compound & symmetry & system & theory & remark & result \\
\hline
AgTe$_{3}$ & Im$\bar{3}$m & r2SCAN structure & DFT-PBEsol & without dispersion, so weakly bound layers or chains may lie too far apart; the lattice has imaginary phonons at 295 K in one or more functionals & mean Fermi velocity 10.4 ×10⁵ m/s \\
amorphous SiO$_{2}$ surface with OH at an areal density of 4.1 nm⁻² & - & Si atom (in Cl2HOSi; bonded to O and 2 Cl, and to O of the surface) of the adsorbed product of the step O-SiCl3* + H2O → O-SiCl2(OH)* + HCl (earlier: SiCl4 binds at O-H and loses Cl as HCl), coverage 0.69 per nm² & HSE06 ΔSCF on r2SCAN+rVV10 geometries & not checked against measurements; one small patch, and a learned potential made the glass; the surface is metastable, as it has a lower form; the product may have lower forms & core-level Si 2p3/2 binding-energy shift (relative to Si bonded to 4 Cl in gaseous SiCl4) -1.12 eV \\
amorphous InGaZnO$_{4}$ & - & O atom (bonded to 2 In and 2 Zn; 3.32 Å from the defect) at interstitial H (charge +1; as a hydroxyl; nearest metals Ga at 2.4 Å, Ga at 2.5 Å, Zn at 2.7 Å, Ga at 3.0 Å and Ga at 3.1 Å) & LAK on r2SCAN geometries & such values missed their lab check; a learned potential made the glass & quadrupole coupling C_Q of ¹⁷O 2.22 MHz \\
amorphous In-Ga-Zn-O (In:Ga:Zn = 4:2:3) & - & In atom (with a share of the trapped electrons; neighbours O at 2.24, 2.24, 2.26 and 2.32 Å; nearest metal Zn at 2.72 Å; 2.08 Å from the defect) at an O vacancy (charge 0; the missing O was bonded to 3 In and 1 Zn; nearest metals Zn at 1.8 Å, In at 2.1 Å, In at 2.6 Å, In at 2.7 Å and Ga at 3.1 Å) & DFT-r2SCAN & a learned potential made the glass & gain of s electrons in the atom's sphere (relative to the same atom without the defect) 0.16 \\
the gas-phase dissociative electron attachment e⁻ + CH2ClBr → CH2Br⁻ + Cl & - & - & CCSD(T)//ωB97X-D3(BJ) & not checked against measurements & thermochemical threshold energy at 0 K 2.43 eV \\
Pt(111) (clean surface) & - & reaction BuSH → SBu* + H* (by S-H scission; BuSH = butanethiol), 1.07 nm² cell & rev-vdW-DF2//r2SCAN+rVV10 & not checked against measurements; its electronic state is in doubt & reaction energy (from the separated reactants to the adsorbed products) -2.22 eV \\
one F atom replacing one O atom in amorphous In-Ga oxide (In:Ga atomic ratio 1:2) & - & at an O site originally bonded to Ga at 1.86 Å, Ga at 1.87 Å, Ga at 2.06 Å, Fermi level at the conduction band minimum, against ½F2 and ½O2 & HISS & a learned potential made the glass; not checked against measurements; one site in one model; includes a lasting rearrangement of the glass & formation energy (charge -1) 1.00 eV \\
reaction TaCpN(CO)* → TaCpN* + CO* on N-terminated ε-TaN(10-11) & - & - & rev-vdW-DF2 & this method puts whole depositions too far uphill & reaction energy (each species adsorbed separately) 0.02 eV \\